At the HSE06 (partly with r2SCAN force constants) + T-matrix and Boltzmann transport level, a silicon-for-tellurium substitution (SiTe) in zinc telluride (ZnTe) in F-43m (1E20 defects/cc, defect charge -2, free-carrier scattering off) (remark: the same calculation in r2SCAN missed its lab check on dopants that give free carriers; the change in the bonds probably reaches beyond the atoms calculated) shows a mode-averaged phonon scattering rate at 0.5 THz due solely to defect-induced mass disorder of 0.052 ns⁻¹, a mode-averaged phonon scattering rate at 1 THz due solely to defect-induced mass disorder of 0.94 ns⁻¹, a mode-averaged phonon scattering rate at 1.5 THz due solely to defect-induced mass disorder of 7.2 ns⁻¹ and a mode-averaged phonon scattering rate at 2 THz due solely to defect-induced mass disorder of 27 ns⁻¹.

At the PBEsol (partly with r2SCAN force constants) + T-matrix and Boltzmann transport level, a tungsten-for-indium substitution (WIn) in indium gallium zinc oxide (ZnInGaO4) in R3m (ordered approximant, net defect charge +3 e, 1×10²⁶ defects/m³, e-ph scattering omitted) (remark: the same calculation in r2SCAN missed its lab check on dopants that give free carriers; the change in the bonds probably reaches beyond the atoms calculated; the real, disordered material conducts heat much less well) shows a mode-averaged phonon scattering rate at 2 THz due solely to defect-induced mass disorder of 10 ns⁻¹.

According to PBEsol (partly with r2SCAN force constants) + T-matrix and Boltzmann transport, B on O's site in bixbyite In2O3 in Ia-3 (charge +5, B relaxed off the site, like an interstitial beside a vacancy, no free-carrier scattering, 1e20 defects/cm³) (remark: the same calculation in r2SCAN missed its lab check on dopants that give free carriers) has a mode-averaged phonon scattering rate at 0.5 THz due solely to defect-induced mass disorder of 3.4e-05 ns⁻¹, a mode-averaged phonon scattering rate at 1 THz due solely to defect-induced mass disorder of 0.00052 ns⁻¹, a mode-averaged phonon scattering rate at 1.5 THz due solely to defect-induced mass disorder of 0.0025 ns⁻¹, a mode-averaged phonon scattering rate at 2 THz due solely to defect-induced mass disorder of 0.0077 ns⁻¹, a mode-averaged phonon scattering rate at 3 THz due solely to defect-induced mass disorder of 0.025 ns⁻¹ and a mode-averaged phonon scattering rate at 4 THz due solely to defect-induced mass disorder of 0.030 ns⁻¹.

According to r2SCAN + T-matrix and Boltzmann transport, C on O's site in monoclinic ZrO2 in P21/c (threefold O site, charge -2, no free-carrier scattering, 1e20 defects/cm³) (remark: this method missed its lab check on dopants that give free carriers; the host's anharmonic force constants fit less well than usual) has a mode-averaged phonon scattering rate at 1.5 THz due solely to defect-induced mass disorder of 0.0012 ns⁻¹, a mode-averaged phonon scattering rate at 2 THz due solely to defect-induced mass disorder of 0.0039 ns⁻¹, a mode-averaged phonon scattering rate at 3 THz due solely to defect-induced mass disorder of 0.032 ns⁻¹, a mode-averaged phonon scattering rate at 4 THz due solely to defect-induced mass disorder of 0.42 ns⁻¹, a mode-averaged phonon scattering rate at 6 THz due solely to defect-induced mass disorder of 1.9 ns⁻¹ and a mode-averaged phonon scattering rate at 8 THz due solely to defect-induced mass disorder of 11 ns⁻¹.

At the r2SCAN + T-matrix and Boltzmann transport level, an iridium-for-germanium substitution (IrGe) in zinc-blende Ge0.5Si0.5 (ordered host, 1×10²⁰ defects per cm³ in charge state 0, spin 2S = 1) (remark: this method missed its lab check; leaves out scattering by the defect's spin or reorientation; the real, disordered material conducts heat much less well) shows a mode-averaged phonon scattering rate at 0.5 THz due solely to defect-induced mass disorder of 0.028 ns⁻¹, a mode-averaged phonon scattering rate at 1 THz due solely to defect-induced mass disorder of 0.59 ns⁻¹, a mode-averaged phonon scattering rate at 1.5 THz due solely to defect-induced mass disorder of 5.6 ns⁻¹, a mode-averaged phonon scattering rate at 2 THz due solely to defect-induced mass disorder of 71 ns⁻¹, a mode-averaged phonon scattering rate at 3 THz due solely to defect-induced mass disorder of 56 ns⁻¹ and a mode-averaged phonon scattering rate at 4 THz due solely to defect-induced mass disorder of 37 ns⁻¹.

According to HSE06 (partly with r2SCAN force constants) + T-matrix and Boltzmann transport, a tantalum-for-indium substitution (TaIn) in wurtzite indium nitride (1E20 defects/cc, defect charge +2, free-carrier scattering off) (remark: the same calculation in r2SCAN missed its lab check on dopants that give free carriers; from a small supercell, whose images affect the defect strongly) has a mode-averaged phonon scattering rate at 0.5 THz due solely to defect-induced mass disorder of 0.0061 ns⁻¹, a mode-averaged phonon scattering rate at 1 THz due solely to defect-induced mass disorder of 0.11 ns⁻¹, a mode-averaged phonon scattering rate at 1.5 THz due solely to defect-induced mass disorder of 0.74 ns⁻¹, a mode-averaged phonon scattering rate at 2 THz due solely to defect-induced mass disorder of 3.9 ns⁻¹, a mode-averaged phonon scattering rate at 3 THz due solely to defect-induced mass disorder of 21 ns⁻¹ and a mode-averaged phonon scattering rate at 4 THz due solely to defect-induced mass disorder of 14 ns⁻¹.

At the r2SCAN + T-matrix and Boltzmann transport level, a rhodium-for-gallium substitution (RhGa) in beta-gallium oxide (octahedral Ga position, charge q = 0, defect density 1e20 cm⁻³) (remark: this method missed its lab check) shows a mode-averaged phonon scattering rate at 1.5 THz due solely to defect-induced mass disorder of 0.11 ns⁻¹, a mode-averaged phonon scattering rate at 2 THz due solely to defect-induced mass disorder of 0.46 ns⁻¹, a mode-averaged phonon scattering rate at 3 THz due solely to defect-induced mass disorder of 3.4 ns⁻¹, a mode-averaged phonon scattering rate at 4 THz due solely to defect-induced mass disorder of 15 ns⁻¹ and a mode-averaged phonon scattering rate at 6 THz due solely to defect-induced mass disorder of 9.7 ns⁻¹.

According to HSE06 (partly with r2SCAN force constants) + T-matrix and Boltzmann transport, a bromine-for-oxygen substitution (BrO) in wurtzite zinc oxide (1E20 defects/cc, defect charge +1, free-carrier scattering off) (remark: the same calculation in r2SCAN missed its lab check on dopants that give free carriers; the longest shear waves are probably too slow) has a mode-averaged phonon scattering rate at 0.5 THz due solely to defect-induced mass disorder of 0.010 ns⁻¹ and a mode-averaged phonon scattering rate at 1 THz due solely to defect-induced mass disorder of 0.16 ns⁻¹.

At the PBEsol (partly with r2SCAN force constants) + T-matrix and Boltzmann transport level, a ruthenium-for-aluminum substitution (RuAl) in cubic aluminum phosphide (1E20 defects/cc, defect charge +1, free-carrier scattering off) (remark: the same calculation in r2SCAN missed its lab check on dopants that give free carriers) shows a mode-averaged phonon scattering rate at 1 THz due solely to defect-induced mass disorder of 0.39 ns⁻¹, a mode-averaged phonon scattering rate at 1.5 THz due solely to defect-induced mass disorder of 3.1 ns⁻¹, a mode-averaged phonon scattering rate at 2 THz due solely to defect-induced mass disorder of 22 ns⁻¹, a mode-averaged phonon scattering rate at 3 THz due solely to defect-induced mass disorder of 120 ns⁻¹, a mode-averaged phonon scattering rate at 4 THz due solely to defect-induced mass disorder of 48 ns⁻¹ and a mode-averaged phonon scattering rate at 6 THz due solely to defect-induced mass disorder of 36 ns⁻¹.

According to PBEsol (partly with r2SCAN force constants) + T-matrix and Boltzmann transport, Te on C's site in C in Fd-3m (charge +1, 1 unpaired electron, no free-carrier scattering, 1e20 defects/cm³) (remark: the same calculation in r2SCAN missed its lab check on dopants that give free carriers; leaves out scattering by the defect's spin or reorientation; from a small supercell, whose images affect the defect strongly) has a mode-averaged phonon scattering rate at 4 THz due solely to defect-induced mass disorder of 8.4 ns⁻¹, a mode-averaged phonon scattering rate at 6 THz due solely to defect-induced mass disorder of 210 ns⁻¹, a mode-averaged phonon scattering rate at 8 THz due solely to defect-induced mass disorder of 690 ns⁻¹, a mode-averaged phonon scattering rate at 12 THz due solely to defect-induced mass disorder of 92 ns⁻¹, a mode-averaged phonon scattering rate at 16 THz due solely to defect-induced mass disorder of 58 ns⁻¹ and a mode-averaged phonon scattering rate at 24 THz due solely to defect-induced mass disorder of 80 ns⁻¹.

At the PBEsol (partly with r2SCAN force constants) + T-matrix and Boltzmann transport level, a cadmium-for-silicon substitution (CdSi) in 4H-silicon carbide (hexagonal Si position in the 4H lattice, charge q = +1, 3 unpaired e⁻, free-carrier scattering omitted, defects at 1E20/cm3) (remark: the same calculation in r2SCAN missed its lab check on dopants that give free carriers; leaves out scattering by the defect's spin or reorientation; from a small supercell, whose images affect the defect strongly; sensitive to a small gap between the defect's levels) shows a mode-averaged phonon scattering rate at 2 THz due solely to defect-induced mass disorder of 0.97 ns⁻¹, a mode-averaged phonon scattering rate at 3 THz due solely to defect-induced mass disorder of 7.7 ns⁻¹, a mode-averaged phonon scattering rate at 4 THz due solely to defect-induced mass disorder of 56 ns⁻¹, a mode-averaged phonon scattering rate at 6 THz due solely to defect-induced mass disorder of 270 ns⁻¹, a mode-averaged phonon scattering rate at 8 THz due solely to defect-induced mass disorder of 72 ns⁻¹ and a mode-averaged phonon scattering rate at 12 THz due solely to defect-induced mass disorder of 61 ns⁻¹.

At the r2SCAN + T-matrix and Boltzmann transport level, a cobalt-for-aluminum substitution (CoAl) in wurtzite aluminum nitride (defect charge +1, spin moment 5 μB, concentration 1·10²⁰ cm⁻³, neglecting scattering by free electrons and holes) (remark: this method missed its lab check on dopants that give free carriers; leaves out scattering by the defect's spin or reorientation) shows a mode-averaged phonon scattering rate at 2 THz due solely to defect-induced mass disorder of 0.18 ns⁻¹, a mode-averaged phonon scattering rate at 3 THz due solely to defect-induced mass disorder of 1.1 ns⁻¹, a mode-averaged phonon scattering rate at 4 THz due solely to defect-induced mass disorder of 4.8 ns⁻¹, a mode-averaged phonon scattering rate at 6 THz due solely to defect-induced mass disorder of 72 ns⁻¹, a mode-averaged phonon scattering rate at 8 THz due solely to defect-induced mass disorder of 55 ns⁻¹ and a mode-averaged phonon scattering rate at 12 THz due solely to defect-induced mass disorder of 45 ns⁻¹.

At the PBEsol (partly with r2SCAN force constants) + T-matrix and Boltzmann transport level, a tantalum-for-aluminum substitution (TaAl) in B3 aluminum arsenide (1E20 defects/cc, defect charge +2, free-carrier scattering off) (remark: the same calculation in r2SCAN missed its lab check on dopants that give free carriers; from a small supercell, whose images affect the defect strongly) shows a mode-averaged phonon scattering rate at 0.5 THz due solely to defect-induced mass disorder of 0.094 ns⁻¹, a mode-averaged phonon scattering rate at 1 THz due solely to defect-induced mass disorder of 2.7 ns⁻¹, a mode-averaged phonon scattering rate at 1.5 THz due solely to defect-induced mass disorder of 61 ns⁻¹, a mode-averaged phonon scattering rate at 2 THz due solely to defect-induced mass disorder of 110 ns⁻¹, a mode-averaged phonon scattering rate at 3 THz due solely to defect-induced mass disorder of 34 ns⁻¹ and a mode-averaged phonon scattering rate at 4 THz due solely to defect-induced mass disorder of 32 ns⁻¹.